First-principles data

Calculations on ordered Sr0.75Ca0.25O [Pm-3m] with GGA-PBEsol yield an E_f of -2.83 eV per atom.

With GGA-PBEsol, we obtain for V2PtGa [P4/mmm] a lowest optical-branch frequency at the BZ center (negative for an imaginary mode) of 142.1 cm⁻¹, a basal-plane ρe-ph at room temperature of 23.20 uOhm cm, a phonon contribution to the c-axis resistivity at room temperature of 47.37 uOhm cm, an electron-phonon coupling parameter of 0.665 and an electron mean free path at room temperature of 3.072 nm.

Calculations on Ba3InO [Pm-3m] (+3% biaxial strain in the (001) plane, other dimensions held) with TM (remark: doubtful) yield a strain energy of 12.18 meV atom⁻¹.

Calculations on Au4Sn [I-42m] with PET-OMat-S (machine-learned potential) yield an atomic volume of 22.6 Å³/atom.